Calculated properties

* clean GaN(10-10) slab, surface Ga atom (bonded to 3 N, and to N of the adsorbate; 0.1 Å below the adsorbate-free surface's top heavy atom) beside reacted NF3 (split into N2 (with N from the slab, on Ga) and 3 × F (on Ga)), adsorbate coverage of 1.01 per nm²: PBEsol ΔSCF on r2SCAN+rVV10 geometries (remark: its lab check passed, but had no case like this; its calibration, in a metal, may not carry over; other products may be lower) core-level Ga 2p3/2 binding energy (from the vacuum level of the adsorbate-free surface, calibrated to one measured line) 1122.60 eV
* clean GaAs(110) slab, surface Ga atom (bonded to 3 As, and to Cl of the adsorbate; 0.6 Å below the adsorbate-free surface's top heavy atom) beside intact adsorbed Cl2, adsorbate coverage of 0.74 per nm²: PBEsol ΔSCF on r2SCAN+rVV10 geometries (remark: its lab check passed, but had no case like this; its calibration, in a metal, may not carry over; at best metastable, as a reacted form is lower) core-level Ga 2p3/2 binding energy (from the vacuum level of the adsorbate-free surface, calibrated to one measured line) 1121.90 eV
* clean β-Ga2O3(010) surface, surface Ga atom (bonded to 3 O, and to Cl of the adsorbate; 0.1 Å above the adsorbate-free surface's top heavy atom; Ga-O 1.81 to 1.91 Å, Ga-adsorbate Cl 2.22 Å) beside reacted ZrCl4 (split into Cl3Zr (on Ga and O) and Cl (on Ga)), adsorbate coverage of 0.73 per nm²: HSE06 ΔSCF on r2SCAN+rVV10 geometries (remark: its lab check passed, but had no case like this; the surface is metastable, as it has a lower form; its calibration, in a metal, may not carry over; other products may be lower) core-level Ga 2p3/2 binding energy (from the vacuum level of the adsorbate-free surface, calibrated to one measured line) 1123.89 eV